isolated neutral O–K diatomic system, putative electronic ground state
functional: scalar-relativistic r2SCAN
HOMO level at 1.4 Å separation: -3.70 eV
HOMO level at 1.5 Å separation: -4.44 eV
HOMO level at 1.6 Å separation: -5.12 eV
HOMO level at 1.8 Å separation: -4.60 eV

4H-SiC [P6₃mc], Be incorporated on the C sublattice, Wyckoff 2a site, 4-fold coordinated by Si, mean neighbour distance 1.89 Å
functional: DD-RSH-CAM
remark: a charge may not be stable
(4+/3+) charge transition level above the VBM: 0.89 eV
(4+/3+) charge transition level below the CBM: 2.45 eV
(3+/2+) charge transition level above the VBM: 1.01 eV
(3+/2+) charge transition level below the CBM: 2.33 eV
(2+/+) charge transition level above the VBM: 1.25 eV
(2+/+) charge transition level below the CBM: 2.09 eV

Si, K interstitial defect, in the lowest-lying minimum on its diffusion path
functional: DFT-r2SCAN
remark: this method missed its lab check
relaxation volume ΔV_rel of the +1 charge state, Fermi energy at the valence band edge: 27.4 Å³
relaxation volume for q = +1, EF at the CBM: 24.6 Å³

CH₃CHCH* dissociation to CH₂CHCH* + H* on the TiN(100) surface exposing both N and Ti
functional: harmonic transition-state theory on rev-vdW-DF2
remark: this method missed its lab check on barriers
log10 of the forward rate constant in s⁻¹ at 200 °C: -0.8
log10 of the forward rate constant in s⁻¹ at 300 °C: 1.4
log10 of the forward rate constant in s⁻¹ at 400 °C: 3.0
300 °C reverse rate constant per site at unit coverages, log10(k/s⁻¹): 9.4

third intermediate in the aqueous cleavage of the Si-Sn bond of SiF3-SnH3 (a cluster model of SiGeSn) by HF, 3 further explicit waters, etchant at 1 mol/L, associative path; at this point: with the bond broken and a new group on the center
functional: ωB97M-V/SMD//B3LYP-D4
q_IAO(central Si): 2.10 e
intrinsic atomic orbital (IAO) charge of the departing tin: 0.00 e
new-bond Si–O Wiberg index: 0.45

the gas-phase reaction MgCp2(thf) → MgCp2 + THF, thf: tetrahydrofuran
functional: ωB97M-V//PBE0-D3(BJ)
remark: not checked against measurements
bond dissociation enthalpy (BDE) at 298 K: 33.4 kJ mol⁻¹
reaction Gibbs energy, ΔrG, at T = 298 K and p = 1 bar: -11 kJ mol⁻¹
reaction Gibbs energy, ΔrG, at T = 500 K and p = 1 bar: -44 kJ mol⁻¹
reaction Gibbs energy, ΔrG, at T = 700 K and p = 1 bar: -77 kJ mol⁻¹

ZrO₂/SiO₂ bilayer on (001) silicon, model's 22 O atoms bonded to two Si in the amorphous SiO2 on the channel's lower face in a stack
functional: PBEsol on HSE06 geometries
remark: atoms' shifts narrowly missed their lab check; one small model of the interface; includes this model's interface dipole
average initial-state O 1s core-level shift relative to the mean binding energy inside the amorphous SiO₂ on the top surface of the channel: 0.06 eV
lowest initial-state O 1s binding energy relative to its average within the amorphous SiO₂ film on the top face of the channel: -0.54 eV
max. initial-state O 1s BE shift vs. the mean line inside a-SiO₂ on the channel's top face: 0.68 eV

Zn-doped polar orthorhombic Hf₀.₅Zr₀.₅O₂ (Pca2₁) with Zn on 3.12% of cation sites and charge-compensating vacancies on 1.56% of O sites, zero stress, one Zr₁₆Hf₁₅ZnO₆₃ special quasirandom structure (SQS)
functional: r2SCAN+rVV10
average Bader charge of Zn: 1.37 e
average Bader charge of Hf: 2.73 e
average Bader charge of Zr: 2.69 e
average Bader charge of O: -1.35 e

the reaction cyclo[CH2CH2CH2CHCHCH]* → chd* + H* on Al-terminated RuAl(100), chd: 1,3-cyclohexadiene
functional: harmonic transition-state theory on r2SCAN+rVV10//rev-vdW-DF2
remark: the same calculation in rev-vdW-DF2 missed its lab check on barriers
log10 of the forward rate constant in s⁻¹ at 200 °C: 1.2
log10 of the forward rate constant in s⁻¹ at 300 °C: 3.2
log10 of the forward rate constant in s⁻¹ at 400 °C: 4.7
300 °C reverse rate constant per site at unit coverages, log10(k/s⁻¹): 5.5

Ru(CH₃)Cl₃ + H → RuCl₃ + CH₄ reaction with all species adsorbed on Ru(0001)
functional: harmonic transition-state theory on RPBE//rev-vdW-DF2
remark: the saddle is only one stage's, and another may be higher; DFT didn't follow the whole path
200 °C forward rate constant per site at unit coverages, log10(k/s⁻¹): 7.9
300 °C forward rate constant per site at unit coverages, log10(k/s⁻¹): 8.9
400 °C forward rate constant per site at unit coverages, log10(k/s⁻¹): 9.6
300 °C reverse rate constant per site at unit coverages, log10(k/s⁻¹): 5.9

ZnGaInO₄ [P2/m], Ga vacancy, Ga and Zn ordered in rows, charge 0, spin 1/2, about C1 symmetry, nucleus: In with 6 O at 2.12 to 2.34 Å, 2.34 Å from the atom with the most spin
functional: DFT-HSE06
remark: the state is in doubt; the isotropic part lacks core polarization
¹¹⁵In isotropic hyperfine constant: -39.1 MHz
axial hyperfine parameter b for indium-115 (with A∥ = a + 2b): 8.77 MHz

a-In-Zn-O (cation ratio In:Zn = 1:2), Zn atom (bonded to 4 O; 3.73 Å from the defect) at an O vacancy holding one H (charge -1; as H on metal; the missing O was bonded to 1 In and 2 Zn; nearest metals Zn at 1.8 Å, Zn at 2.0 Å, In at 2.2 Å, In at 3.2 Å and Zn at 3.3 Å)
functional: LAK on r2SCAN geometries
remark: such values missed their lab check; a learned potential made the glass; it may ionize in a larger cell; metals trap two of the electrons, and in HSE06 such forms are almost never as stable as charge +1
⁶⁷Zn NQCC (C_Q): 31.4 MHz